thortveitite (Sc<sub>2</sub>Si<sub>2</sub>O<sub>7</sub>), Mg replacing Sc, under the most favorable growth conditions for the defect by r2SCAN with HSE06 band edges (remark: further charges may be stable) -> charge-state 0 formation energy (E<sub>F</sub> at the VB maximum) 1.61 eV, charge-state -1 formation energy (E<sub>F</sub> at the VB maximum) 3.15 eV
Li<sub>3</sub>P<sub>7</sub> [P2<sub>1</sub>2<sub>1</sub>2<sub>1</sub>], interstitial H, under the most favorable growth conditions for the defect by r2SCAN with HSE06 band edges (remark: further charges may be stable) -> charge-state +1 formation energy (E<sub>F</sub> at the VB maximum) 0.21 eV, charge-state -1 formation energy (E<sub>F</sub> at the VB maximum) 2.93 eV
Cd<sub>2</sub>GeSiP<sub>4</sub> [I-4], C replacing P, under the most favorable growth conditions for the defect by r2SCAN with HSE06 band edges -> charge-state 0 formation energy (E<sub>F</sub> at the VB maximum) 3.02 eV, charge-state -1 formation energy (E<sub>F</sub> at the VB maximum) 3.05 eV
Mg<sub>2</sub>CdZnO<sub>4</sub> [I-42m], Zn monovacancy, under the most favorable growth conditions for the defect by r2SCAN with HSE06 band edges (remark: further charges may be stable) -> charge-state +4 formation energy (E<sub>F</sub> at the VB maximum) 5.28 eV, charge-state -1 formation energy (E<sub>F</sub> at the VB maximum) 5.88 eV, charge-state -2 formation energy (E<sub>F</sub> at the VB maximum) 8.13 eV